With WC, we obtain for InGaAl2AsP2Sb (space group #6) (remark: doubtful: the gap is so narrow that the bands may be inverted) an electron effective mass m* of 0.12 m0.